Simulation summary

Q: What does DD-r²SCAN give for Ca on Al's site next to N on O's site in α-Al2O3 (space group R-3c) (in its lowest form at each charge) (remark: the pair may not be bound; not checked against measurements)?
A: The V<sub>rel</sub> (q = -2, E<sub>F</sub> = VBM) is 16.8 Å³, the relaxation volume (charge state -2, electron reservoir at the CBM) is 0.8 Å³, the rate of change of the formation energy with equibiaxial tensile strain in (001), charge -2, Fermi level at the top of the valence band is -718 meV/%, the rate of change of the formation energy with uniaxial-stress tensile strain along [100], q = -2, Fermi energy at the valence band edge, lowest value over orientations is -256 meV/% and the max. dE_f/dε over orientations (uniaxial stress ∥ [100], tensile ε > 0, q = -2, E<sub>F</sub> = E<sub>VBM</sub>) is -250 meV/%.

Q: What does DFT (r2SCAN) give for Y<sub>Hf</sub>-V<sub>O</sub> in monoclinic hafnium dioxide (minimum-energy configuration at every charge state) (remark: not checked against measurements)?
A: The V<sub>rel</sub> (q = -1, E<sub>F</sub> = VBM) is 5.0 Å³, the relaxation volume (charge state -1, electron reservoir at the CBM) is 4.1 Å³, the rate of change of the formation energy with equibiaxial tensile strain in (001), charge -1, Fermi level at the top of the valence band is -104 meV/% and the slope of defect formation energy vs. tensile strain, uniaxial stress along [100], charge -1, Fermi level at the valence band edge is -57 meV/%.

Q: What does DD-r²SCAN give for In<sub>Ga</sub>-Ga<sub>i</sub> in β-gallia (minimum-energy configuration at every charge state) (remark: not checked against measurements)?
A: The V<sub>rel</sub> (q = +3, E<sub>F</sub> = VBM) is 18.3 Å³, the relaxation volume (charge state +3, electron reservoir at the CBM) is 39.9 Å³, the rate of change of the formation energy with equibiaxial tensile strain in (001), charge +3, Fermi level at the top of the valence band is -165 meV/% and the slope of defect formation energy vs. tensile strain, uniaxial stress along [100], charge +3, Fermi level at the valence band edge is -79 meV/%.

Q: What does DFT (r2SCAN) give for Al<sub>Si</sub>-Na<sub>i</sub> in alpha-quartz silicon dioxide (space group P3<sub>2</sub>21) (minimum-energy configuration at every charge state) (remark: not checked against measurements)?
A: The V<sub>rel</sub> (q = +1, E<sub>F</sub> = VBM) is 23.5 Å³ and the relaxation volume (charge state +1, electron reservoir at the CBM) is 38.4 Å³.

Q: What does hybrid DFT (HSE06) give for Hf<sub>Al</sub>-Y<sub>Al</sub> in wurtzite aluminium nitride (minimum-energy configuration at every charge state) (remark: not checked against measurements)?
A: The Ω<sub>rel</sub> at q = 0 is 22.2 Å³, the slope of the defect formation energy versus biaxial strain in the (001) plane (tensile positive) for charge state 0 is -484 meV/%, the dE_f/dε for uniaxial stress ∥ [100] (ε > 0 in tension, q = 0, min. over orientations) is -184 meV/% and the maximum ∂E<sub>form</sub>/∂ε over orientations, uniaxial tension along [100] with lateral relaxation, charge state 0 is -159 meV/%.

Task: estimate the DFT (r2SCAN) result for S<sub>Si</sub>-Zn<sub>Si</sub> in diamond cubic elemental silicon (space group Fd-3m) (minimum-energy configuration at every charge state).
Answer: V<sub>rel</sub> (q = +1, E<sub>F</sub> = VBM) 1.1 Å³, relaxation volume (charge state +1, electron reservoir at the CBM) -1.8 Å³, biaxial strain coefficient of the defect formation energy ((001) plane, tensile positive), lowest value over all orientations, charge state +1, Fermi energy at the valence-band edge -42 meV/%, upper bound over defect orientations of the formation energy change per unit tensile biaxial strain in the (001) plane, charge +1, Fermi level at VBM 9 meV/%, rate of change of the formation energy with uniaxial-stress tensile strain along [110], q = +1, Fermi energy at the valence band edge, lowest value over orientations -33 meV/% and max. dE_f/dε over orientations (uniaxial stress ∥ [110], tensile ε > 0, q = +1, E<sub>F</sub> = E<sub>VBM</sub>) 31 meV/%